With AM05, we obtain for the (11-20) hexagonal MoW2TaN4 surface (P-6m2) (slab thickness = 4.3 Å) a density of states within about 0.2 eV of the Fermi level of 0.526 states/eV per atom.
With PBEsol, we obtain for the (100) tetragonal Co2CaSi2 surface (I4/mmm) (slab thickness = 11.5 Å) a work function of 4.1 eV.